rhombohedral InAl₃(BO₃)₄ (R32) by r2SCAN meta-GGA -> vib. free energy (50 K) 110 meV/atom, vib. free energy (100 K) 109 meV/atom, vib. free energy (200 K) 105 meV/atom, vib. free energy (298 K) 96 meV/atom, vib. free energy (600 K) 40 meV/atom, vib. free energy (1000 K) -84 meV/atom
YPt2B (P6222) by r2SCAN meta-GGA -> critical temperature for superconductivity with Coulomb parameter μ* = 0.10 0.00 K, critical temperature for superconductivity with Coulomb parameter μ* = 0.16 0.00 K
Ba2Zn2P3 (C2/m) by r2SCAN+rVV10 -> mean phonon frequency 164 cm-1, equivalent Debye temperature for the first phonon frequency moment 314 K, maximum phonon gap width Δω_max 88 cm-1, vibrational zero-point energy 30.5 meV/atom, isochoric specific heat capacity (298 K) 0.329 kJ/(kg K)
tetragonal K₂CaMgSb₂ (P4̄m2) by r2SCAN+rVV10 -> upper limit of the phonon spectrum 260 cm-1, maximum ω_LO(Γ) 233 cm-1, mean phonon frequency 125 cm-1, equivalent Debye temperature for the first phonon frequency moment 240 K, maximum phonon gap width Δω_max 14 cm-1, vibrational zero-point energy 23.3 meV/atom
hexagonal Y₅Ge₃C (P6₃/mcm) by r2SCAN meta-GGA (remark: has imaginary modes) -> min. phonon freq. (imag. as negative) -22 cm-1, upper limit of the phonon spectrum 565 cm-1
MnTi4(PO4)6 (R-3) by r2SCAN+U -> percent a-axis strain at 1% volumetric strain 0.22, per cent change in c-axis length for a unit-cell volume change of 1 per cent 0.56
monoclinic La₂AuP₂O (C2/m) by r2SCAN with spin–orbit coupling (remark: The undoped crystal's own electrons and holes change the coefficient by 10 μV/K or more up to 10¹⁹ per cm³ at 300 K, up to 10²⁰ at 600 K and up to 10²⁰ at 900 K, and the second set's often at heavier doping and lower temperature too. Those values, of which some even have their sign reversed, hang on the gap, and on giving electrons and holes the same relaxation time. r2SCAN usually makes a gap too narrow. HSE06 gives these bands a gap of 0.18 eV) -> relaxation-time-normalized electrical conductivity of the undoped crystal along its most conductive axis at room temperature 3.0 ×10¹⁸ per Ω m s, relaxation-time-normalized electrical conductivity of the undoped crystal along its most conductive axis at 600 K 8.1 ×10¹⁸ per Ω m s, relaxation-time-normalized electrical conductivity of the undoped crystal along its most conductive axis at 900 K 16 ×10¹⁸ per Ω m s, undoped σ/τ along the second-best conducting axis at room temperature 2.3 ×10¹⁸ per Ω m s, undoped σ/τ along the second-best conducting axis at 600 K 7.8 ×10¹⁸ per Ω m s, undoped σ/τ along the second-best conducting axis at 900 K 13 ×10¹⁸ per Ω m s
Rb2Pt(CN)4 (Imma), electrons by r2SCAN with spin–orbit coupling -> thermoelectric power (TEP) at 900 K with doping of 1e+18 per cubic centimetre -652 μV/K, thermoelectric power (TEP) at 900 K with doping of 1e+19 per cubic centimetre -454 μV/K, thermoelectric power (TEP) at 900 K with doping of 1e+20 per cubic centimetre -260 μV/K, thermoelectric power (TEP) at 900 K with doping of 1e+21 per cubic centimetre -74 μV/K
trigonal HgGeSe (P3m1), electrons by HSE06 with spin–orbit coupling -> peak τ-scaled power factor σS²/τ at room temperature 10 ×10¹⁰ W/(m K² s), peak τ-scaled power factor σS²/τ at 600 K 29 ×10¹⁰ W/(m K² s), peak τ-scaled power factor σS²/τ at 900 K 61 ×10¹⁰ W/(m K² s)
monoclinic Au₂HfTe₃ (C2/m) by r2SCAN with spin–orbit coupling (remark: The undoped crystal's own electrons and holes change the coefficient by 10 μV/K or more up to 10¹⁹ per cm³ at 600 K and up to 10²⁰ at 900 K, and the second set's often at heavier doping and lower temperature too. Those values, of which some even have their sign reversed, hang on the gap, and on giving electrons and holes the same relaxation time. r2SCAN usually makes a gap too narrow. HSE06 gives these bands a gap of 0.71 eV) -> intrinsic carrier concentration n_i at room temperature 1.2e+16 per cm³, intrinsic carrier concentration n_i at T = 600 K 2.6e+18 per cm³, intrinsic carrier concentration n_i at T = 900 K 2e+19 per cm³
cubic BaSrInSbO₆ (F4̄3m) by r2SCAN meta-GGA -> largest purely electronic Pockels coefficient r_el 0.05 pm/V, n 2.011
TlAuCl4 (C2/c) by r2SCAN+rVV10 -> root-mean-square displacement of Tl along one axis at 0 K 0.050 angstrom, root-mean-square displacement of Au along one axis at 0 K 0.040 angstrom, root-mean-square displacement of Cl along one axis at 0 K 0.065 angstrom
tetragonal ordered Hf₀.₇₅Ti₀.₂₅O₂ (I4̄2m) by r2SCAN meta-GGA -> V/N 10.9 Å^3/atom
tetragonal ZrOS by r2SCAN meta-GGA -> centre of the most intense infrared absorption band 378 cm-1, infrared intensity I_IR of the strongest IR-active phonon 1279 km/mol, combined IR intensity of all vibrational modes 3110 km/mol, highest polar LO phonon frequency 642 cm-1
hexagonal InGaO₃ by r2SCAN meta-GGA -> m_h* (Fröhlich model) 2.5 m0, m_e* (Fröhlich model) 0.23 m0
tetragonal GdOBr (P4/nmm) by r2SCAN+rVV10 and HSE06 -> highest polar LO phonon frequency 576 cm-1